{"formula": "Li2MgPb", "sg": "Fm-3m", "xc": "PBEsol", "resistivity of a square wire of width 8 nm at room temperature [μΩ-cm]": 33.6}
{"formula": "Be1 Li1 Pt2", "sg": "Fm-3m", "xc": "PBEsol", "resistivity of a square wire of width 8 nm at room temperature [μΩ-cm]": 13.6}
{"formula": "LiBaPb3", "sg": "I4mm", "xc": "PBEsol", "resistivity of a square wire of width 8 nm at room temperature [μΩ-cm]": 36.0}
{"formula": "1T-Ta2CS2", "sg": "P-3m1", "xc": "PBEsol", "resistivity of a square wire of width 8 nm at room temperature [μΩ-cm]": 43.3}
{"formula": "RaAuH2", "sg": "I4/mcm", "xc": "PBEsol", "resistivity of a square wire of width 8 nm at room temperature [μΩ-cm]": 48.0}
{"formula": "As2 Ir2 K1", "sg": "I4/mmm", "xc": "PBEsol", "resistivity of a square wire of width 8 nm at room temperature [μΩ-cm]": 47.5}
{"formula": "Ga2 In1 Ni3", "sg": "P6/mmm", "xc": "PBEsol", "resistivity of a square wire of width 8 nm at room temperature [μΩ-cm]": 7.8}
{"formula": "antiperovskite SrPt3P", "xc": "PBEsol", "resistivity of a square wire of width 8 nm at room temperature [μΩ-cm]": 80.2}
{"formula": "Ag3 Bi1 Mg4", "sg": "P4/mmm", "xc": "PBEsol", "resistivity of a square wire of width 8 nm at room temperature [μΩ-cm]": 17.8}
{"formula": "Ga2 I1 Sr2", "sg": "R-3m", "xc": "PBEsol", "resistivity of a square wire of width 8 nm at room temperature [μΩ-cm]": 103.4}
{"formula": "Ca1 Ge1 Ru1", "sg": "P4/nmm", "xc": "PBEsol", "resistivity of a square wire of width 8 nm at room temperature [μΩ-cm]": 61.3}
{"formula": "B2 Co2 Th1", "sg": "I4/mmm", "xc": "PBEsol", "resistivity of a square wire of width 8 nm at room temperature [μΩ-cm]": 12.6}
{"formula": "In3 Mg1 Na2", "sg": "P4/mmm", "xc": "PBEsol", "resistivity of a square wire of width 8 nm at room temperature [μΩ-cm]": 13.9}
{"formula": "Ge4 K1 Y1", "sg": "R-3m", "xc": "PBEsol", "resistivity of a square wire of width 8 nm at room temperature [μΩ-cm]": 54.4}
{"formula": "γ-TiAl", "sg": "P4/mmm", "xc": "PBEsol", "resistivity of a square wire of width 8 nm at room temperature [μΩ-cm]": 24.3}
{"formula": "YPt2", "sg": "Fd-3m", "xc": "PBEsol", "resistivity of a square wire of width 8 nm at room temperature [μΩ-cm]": 71.0}
{"formula": "As1 Li1 Si1 Zr1", "sg": "P4/nmm", "xc": "PBEsol", "resistivity of a square wire of width 8 nm at room temperature [μΩ-cm]": 40.6}
{"formula": "Be3 Cu2 Zr1", "sg": "P6/mmm", "xc": "PBEsol", "resistivity of a square wire of width 8 nm at room temperature [μΩ-cm]": 17.6}
{"formula": "Pt2InAs", "sg": "P-6m2", "xc": "PBEsol", "resistivity of a square wire of width 8 nm at room temperature [μΩ-cm]": 23.2}
{"formula": "Hf3 K1 N4", "sg": "R-3m", "xc": "PBEsol", "resistivity of a square wire of width 8 nm at room temperature [μΩ-cm]": 100.3}
{"formula": "C2 Sc1 Ta1", "sg": "R-3m", "xc": "PBEsol", "resistivity of a square wire of width 8 nm at room temperature [μΩ-cm]": 46.8}
{"formula": "Nb1 S2 Sn1", "sg": "P-6m2", "xc": "PBEsol", "resistivity of a square wire of width 8 nm at room temperature [μΩ-cm]": 29.6}
{"formula": "Au3 Cd1", "sg": "Pm-3m", "xc": "PBEsol", "resistivity of a square wire of width 8 nm at room temperature [μΩ-cm]": 16.6}
{"formula": "SrNiSn2", "sg": "Cmcm", "xc": "PBEsol", "resistivity of a square wire of width 8 nm at room temperature [μΩ-cm]": 34.5}
{"formula": "ScNi2GaAl4", "sg": "I4/mmm", "xc": "PBEsol", "resistivity of a square wire of width 8 nm at room temperature [μΩ-cm]": 20.1}
{"formula": "HfZr", "sg": "P-6m2", "xc": "PBEsol", "resistivity of a square wire of width 8 nm at room temperature [μΩ-cm]": 46.1}
{"formula": "B2 Hf1 In1 Ti2", "sg": "R3m", "xc": "PBEsol", "resistivity of a square wire of width 8 nm at room temperature [μΩ-cm]": 43.8}
{"formula": "YMgSn", "sg": "I4/mmm", "xc": "PBEsol", "resistivity of a square wire of width 8 nm at room temperature [μΩ-cm]": 37.9}
{"formula": "F2 N1 Sc2", "sg": "P-3m1", "xc": "PBEsol", "resistivity of a square wire of width 8 nm at room temperature [μΩ-cm]": 24.8}
{"formula": "As1 N1 Ti2", "sg": "P63/mmc", "xc": "PBEsol", "resistivity of a square wire of width 8 nm at room temperature [μΩ-cm]": 49.2}
{"formula": "Co2 Si2 Y1", "sg": "I4/mmm", "xc": "PBEsol", "resistivity of a square wire of width 8 nm at room temperature [μΩ-cm]": 19.3}
{"formula": "Hf2SiAsTe2", "sg": "P-4m2", "xc": "PBEsol", "resistivity of a square wire of width 8 nm at room temperature [μΩ-cm]": 27.0}